Computed values

| Compound | Symmetry | Theory | Compression modulus [GPa] |
|---|---|---|---|
| Eu2Mg2SiGe | Pmc21 | PBEsol | 52 |
| Ca3Pd6Sn2Pb | C2/m | MACE-MPA-0 (machine-learned potential) | 34 |